Computed values

r2SCAN gives GaAl₃Cu₂Pt₈La₂ (space group Pm) a mean distance from Al to its 7 nearest neighbours of 2.593 Å and a mean distance from Ga to its 7 nearest neighbours of 2.618 Å.
PBEsol gives In₅Al₃Pd₂Ce (space group Cm) a mean distance from Al to its 7 nearest neighbours of 2.830 Å and a mean distance from In to its 7 nearest neighbours of 2.891 Å.